First-principles data

Q: What does ωB97M-V//r2SCAN+rVV10 give for CO on the (101) face of low-cristobalite SiO₂ bearing 4.9 single silanol groups per nm² (coverage 0.61 × 10¹⁴ cm⁻², molecular state) (remark: the same calculation in r2SCAN+rVV10 missed its lab check)?
A: The adsorption energy E_ads (negative = exothermic) is -0.21 eV.

Q: What does ωB97M-V//r2SCAN+rVV10 give for SiHCl₃ on mono-Cl-terminated Si(100)-(2×1), both dimer atoms carrying one Cl each (coverage 0.85 × 10¹⁴ cm⁻², molecular state) (remark: not checked against measurements)?
A: The adsorption energy E_ads (negative = exothermic) is -0.31 eV.

Task: estimate the rev-vdW-DF2//r2SCAN+rVV10 result for HfI₄ on am-HfO₂ with a surface OH concentration of 6.7×10¹⁴ cm⁻² (coverage 0.84 × 10¹⁴ cm⁻², molecular state) (remark: not checked against measurements; one small patch, and a learned potential made the glass).
Answer: adsorption energy E_ads (negative = exothermic) -2.40 eV

Q: What does rev-vdW-DF2//r2SCAN+rVV10 give for MoF6 adsorbed on amorphous Al2O3 with 7.2 F per nm² (coverage 0.90 per nm², intact) (remark: not checked against measurements; one small patch, and a learned potential made the glass; the surface is metastable, as it has a lower form; at best metastable, as a reacted form is lower in r2SCAN+rVV10)?
A: The adsorption energy E_ads (negative = exothermic) is -0.57 eV.